Simulation summary

* gaseous CFBr⁺, doublet, cation of: bromofluoromethylene: ωB97X-D3(BJ) C-F distance 1.229 Å, C-Br distance 1.751 Å, Br-C-F angle 130 degrees
* gaseous CFClBrI⁺, doublet, cation of: bromochlorofluoroiodomethane: ωB97X-D3(BJ) C-F distance 1.313 Å, C-Cl distance 1.702 Å, C-Br distance 1.944 Å, C-I distance 2.163 Å, Br-C-Cl angle 115 degrees, Br-C-F angle 111 degrees